Computed values

| Compound | Space group | Theory | Result |
|---|---|---|---|
| Li2VHO2 | P-3m1 | r2SCAN | hole mass (in the ab plane) 1.6 m_e |
| Nb2Ti4Ge3C3 | C2/c, monoclinic | r2SCAN | electrons per atom (filled shells, Ti 3d) 2.9; band centre from the Fermi level (filled shells, Ti 3d) -2.77 eV; electrons per atom (filled shells, Nb 4d) 4.1; band centre from the Fermi level (filled shells, Nb 4d) -3.42 eV; electrons per atom (filled shells, Ge 4s) 1.4; band centre from the Fermi level (filled shells, Ge 4s) -8.93 eV |